Computed values

## Na₄PuSb₃Te₈ (space group R-3m)
r²SCAN+rVV10 results
largest spin moment within a sphere: 4.96 μB

## Ba₂PdAu₃Sb₄ (space group P-4m2)
r²SCAN+rVV10 results
mean Bader basin volume (Ba): 26.6 Å³
mean Bader basin volume (Pd): 22.4 Å³
mean Bader basin volume (Au): 26.0 Å³
mean Bader basin volume (Sb): 26.1 Å³

## BiNb₃O₉ (space group P2₁/m)
r2SCAN meta-GGA results
electrons per atom (filled shells, O 2p): 4.9
band centre from the valence band top (filled shells, O 2p): -2.54 eV

## Ca₂OsN₄ (space group P2₁)
r2SCAN meta-GGA results
energy above hull: 0.0 meV/atom
cohesive energy: 5.11 eV/atom
density: 4.91 g/cm³
formation energy with spin-orbit coupling: -0.617 eV/atom

## Y₂CoPdO₆ (space group P2₁/c)
r²SCAN+U results
gap slope with pressure: -2.5 meV/GPa
theoretical gap slope with log volume: 0.46 eV
theoretical least direct gap slope with log volume: -0.59 eV
log moment slope with log volume: 0.07
hydrostatic bulk modulus: 181 GPa

## MgMn₂V₄O₁₂ (space group C2)
r²SCAN+U results
shear modulus: 28.6 GPa
Young's modulus: 76.9 GPa
Poisson ratio: 0.35
density: 3.53 g/cm³
hydrostatic bulk modulus: 81.3 GPa
universal anisotropy index: 0.73

## Co4Ni8Rh (space group C2/m)
r2SCAN meta-GGA results
site moments (Rh): 0.88 μB

## ScRuSn (space group P4/nmm)
r2SCAN meta-GGA results
reflectance (450 nm): 49 %
reflectance (550 nm): 41 %
reflectance (633 nm): 42 %
reflectance (650 nm): 44 %

## Sr3TiVO7 (space group I4mm)
r²SCAN+U results
electron density of states mass: 4.3 m_e
effective density of conduction states at 300 K: 2.3e+20 per cm³
distance to the next conduction band of its spin: 0.00 eV
hole mass: 2.6 m_e
hole density of states mass: 3.8 m_e
effective density of valence states at 300 K: 1.9e+20 per cm³

## CaMgRh (space group Imma)
r2SCAN meta-GGA results
nearest neighbours (Mg–Rh): 2.74 Å
nearest neighbours (Ca–Rh): 2.83 Å

## HfGeO4 (space group I41/amd)
r2SCAN meta-GGA results
electrons per atom (filled shells, Hf 5d): 1.6
band centre from the valence band top (filled shells, Hf 5d): -3.03 eV
electrons per atom (filled shells, Ge 4s): 0.5
band centre from the valence band top (filled shells, Ge 4s): -6.67 eV
electrons per atom (filled shells, Ge 4p): 0.9
band centre from the valence band top (filled shells, Ge 4p): -3.76 eV

## SrSnO₃ (space group Imma)
r2SCAN meta-GGA results
mean Bader basin volume (Sr): 16.1 Å³
mean Bader basin volume (Sn): 9.5 Å³
mean Bader basin volume (O): 13.6 Å³